Calculated properties

According to DD-PBE0 on HSE06 geometries, the zinc-calcium pair (ZnAl–CaAl) in AlN (aluminum nitride) (charge -1, spin 1/2, about Cs symmetry, nucleus: N with 2 Al at 1.85 to 1.86 Å, 1 Zn at 2.03 Å and 1 Ca at 2.19 Å, with the most spin) has an isotropic part of the nitrogen-14 hyperfine tensor of 23.0 MHz, a dipolar hyperfine coupling T of ¹⁴N (A∥ = A_iso + 2T) of 35.2 MHz, a CQ(¹⁴N) of 5.16 MHz and a spin density integrated over the atom's Voronoi cell of 0.742 electrons.

According to HSE06, the beryllium-beryllium pair (BeB–BeB) in h-boron nitride (at the measured lattice, charge +1, spin 3/2, about C1 symmetry, nucleus: N with 2 B at 1.45 Å and 1 Be at 1.66 Å, 2.68 Å from the atom with the most spin) has an isotropic part of the nitrogen-14 hyperfine tensor of 7.61 MHz, a dipolar hyperfine coupling T of ¹⁴N (A∥ = A_iso + 2T) of 7.65 MHz, a CQ(¹⁴N) of 3.49 MHz, a quadrupole asymmetry parameter of 0.45, a spin density integrated over the atom's Voronoi cell of 0.485 electrons and a s-orbital spin population in the atom's PAW sphere of 0.014 electrons.

At the r2SCAN on HSE06 geometries level, In on Ga's site next to a vacancy of N in wurtzite GaN (P63mc) (charge +2, spin 1/2, about Cs symmetry, nucleus: N with 3 Ga at 1.92 to 1.95 Å and 1 In at 2.11 Å, 2.11 Å from the atom with the most spin) (remark: in a test radical the isotropic part was over 25% off the all-electron value) shows an isotropic part of the nitrogen-14 hyperfine tensor of 5.80 MHz and a dipolar hyperfine coupling T of ¹⁴N (A∥ = A_iso + 2T) of 2.73 MHz.